With HSE03, we obtain for the (11-20) surface of ScSH (P-6m2) (3.5 Å film) (remark: doubtful: it includes the strain energy of another functional's geometry) a surface energy of 0.74 J/m2.
With DFT-PBEsol, we obtain for the (10-10) surface of Sr6Rh2Ag (P-31m) (12.7 Å film) a surface energy of 0.59 J/m2.
With DFT-PBEsol, we obtain for the (112̄0) face of PdPtLa₂ (R3̄m, No. 166) (film 8.4 angstroms in thickness) a computed band gap of 0.00 eV.
With DFT-r2SCAN, we obtain for the (100) face of Y₄LaP₅ (Immm, No. 71) (film 8.0 angstroms in thickness) a surface energy of 1.46 J/m2.
Calculations on a neutral fluorine vacancy in MoNa₃O₃F₃ (R3, No. 146) (30 atoms/cell) with DFT-HSE06 yield a mean outward shift of the defect site's first shell of neighbours of 0.131 Å and a largest shift of a host atom of 0.214 Å.
Calculations on the (110) surface of GaAl2P3 (C2221) (15.5 Å film) with DFT-HSE06 yield an electron affinity of 4.45 eV.
With PET-OMat-S (machine-learned potential), we obtain for the (001) surface of IrCo6Ni5 (Immm) (15.7 Å film) a surface energy of 2.47 J/m2.
Calculations on CuFrAs (C2/m, No. 12) with DFT-PBEsol yield a bulk modulus of 23 GPa.